amorphous In-Ga-Zn oxide (In:Ga:Zn = 3:2:1), O atom (bonded to 4 In; 2.77 Å from the defect) at interstitial H (charge -1; as a hydroxyl; nearest metals In at 2.6 Å, Ga at 2.6 Å, In at 2.6 Å, In at 2.6 Å and Ga at 2.9 Å)
functional: DFT (r2SCAN)
remark: not checked against measurements; a learned potential made the glass; it may ionize in a larger cell; metals trap two of the electrons, and in HSE06 such forms are almost never as stable as charge +1; without the cell's charged background, about 0.2 eV higher per unit of positive charge; with the core hole its sign may differ
initial-state oxygen 1s core-electron binding energy minus its mean value in the film without defects: -0.03 eV
change in the atom's initial-state O 1s binding energy on introducing the defect: 0.15 eV

In-Ga-Zn oxide (amorphous, 1:4:1 metal atomic ratio), O atom (bonded to 1 In and 2 Ga; 3.52 Å from the defect) at an O vacancy holding one H (charge +1; as H on metal; the missing O was bonded to 1 In and 2 Ga; nearest metals Ga at 2.0 Å, In at 2.1 Å, Ga at 2.2 Å, Ga at 3.1 Å and In at 3.6 Å)
functional: DFT (r2SCAN)
remark: not checked against measurements; a learned potential made the glass; without the cell's charged background, about 0.2 eV higher per unit of positive charge; with the core hole its sign may differ
initial-state oxygen 1s core-electron binding energy minus its mean value in the film without defects: -0.13 eV
change in the atom's initial-state O 1s binding energy on introducing the defect: -0.23 eV

amorphous In-Zn oxide (In:Zn = 1:3), O atom (bonded to 1 In and 3 Zn; 3.00 Å from the defect) at an O vacancy with one H 3.4 Å away (charge -1; as H on metal; the missing O was bonded to 4 Zn; the metals nearest to the vacant site are In at 1.8 Å, Zn at 1.9 Å, Zn at 1.9 Å, Zn at 2.7 Å and Zn at 3.1 Å)
functional: DFT (r2SCAN)
remark: not checked against measurements; a learned potential made the glass; it may ionize in a larger cell; metals trap two of the electrons, and in HSE06 such forms are almost never as stable as charge +1; without the cell's charged background, about 0.2 eV higher per unit of positive charge; with the core hole its sign may differ
initial-state oxygen 1s core-electron binding energy minus its mean value in the film without defects: -0.35 eV
change in the atom's initial-state O 1s binding energy on introducing the defect: 0.09 eV

amorphous In-Zn mixed oxide with a molar In-to-Zn ratio of 1:2, O atom (neighbours Zn at 1.96 Å (which has 4 O), In at 2.15 Å (5 O), In at 2.15 Å (4 O), Zn at 2.21 Å (5 O); 2.2 Å from the defect) at an O vacancy (charge +2; the missing O was bonded to 1 In and 3 Zn; nearest metals Zn at 2.0 Å, Zn at 2.1 Å, Zn at 2.5 Å, In at 2.8 Å and In at 2.9 Å)
functional: DFT (r2SCAN)
remark: not checked against measurements; a learned potential made the glass; includes a lasting rearrangement of the glass; without the cell's charged background, about 0.2 eV higher per unit of positive charge; with the core hole its sign may differ
initial-state oxygen 1s core-electron binding energy minus its mean value in the film without defects: 0.43 eV
change in the atom's initial-state O 1s binding energy on introducing the defect: 0.84 eV